fourth transition state in the aqueous cleavage of the Si-N bond of Si(NH2)3-N(SiH3)2 (a cluster model of silicon nitride) by acetic acid, 3 further explicit waters, etchant at 1 mol/L, associative path; at this point: Si-N breaks; ωB97M-V/SMD//B3LYP-D4; Si(central)–N(leaving) Wiberg index 0.08; charge of the central Si in Knizia's intrinsic atomic orbital scheme 1.78 e; q_IAO(leaving N) -1.40 e
gas-phase dissociative electron attachment e⁻ + MoCpH2 → MoH2 + Cp⁻; ωB97M-V//ωB97X-D3(BJ) (remark: not checked against measurements); thermochemical threshold at 0 K 1.71 eV
lone Pd adatom on the Ru(0001)-(1×1)-H surface with H at the fcc sites, including any reaction with the surface; RPBE (remark: the same calculation in r2SCAN+rVV10 missed its lab check; it reacts with the surface, and a lower structure may well be missing); energy required to remove the adatom from the surface to vacuum as a free atom 2.36 eV
gaseous CHI3; PBE0-D3(BJ); interatomic distance between the central carbon atom and the hydrogen atom of the ligand 1.083 Å; interatomic distance between the central carbon atom and the iodine atom of the ligand 2.129 Å; intrinsic atomic orbital partial charge on the central carbon -0.56 e; QTAIM atomic charge q(C) at the central atom -0.50 e